1. [Ge(HPO$_{4}$)(H$_{2}$PO$_{4}$)(OH)$_{3}$(H$_{2}$O)]2− in water, octahedral, singlet, ligand bound by 2 phosphoryl O, protonated at phosphoryl O ×3; ligand, in any protonation state: phosphate: ωB97M-V/SMD//B3LYP-D4 with no outer waters minimum Wiberg bond index between Ge and the ligand's phosphoryl O 0.48, max Ge–O(phosphoryl, ligand) WBI 0.51, minimum Ge–OH Wiberg bond order 0.57, greatest Wiberg bond index from Ge to a hydroxido ligand 0.64, Wiberg bond order between Ge and coordinated water 0.35
2. amorphous In-Ga-Zn oxide (In:Ga:Zn = 1:3:6), O atom (bonded to 4 Zn; 3.63 Å from the defect) at an O vacancy with one H 3.7 Å away (charge -1; as H on metal; the missing O was bonded to 1 Ga and 3 Zn; the metals nearest to the vacant site are Ga at 1.3 Å, Ga at 1.7 Å, Zn at 2.3 Å, Zn at 3.3 Å and Zn at 3.4 Å): HSE06 on r²SCAN geometries (remark: such values missed their lab check; a learned potential made the glass; metals trap two of the electrons, and in HSE06 such forms are almost never as stable as charge +1) ¹⁷O C_Q 2.32 MHz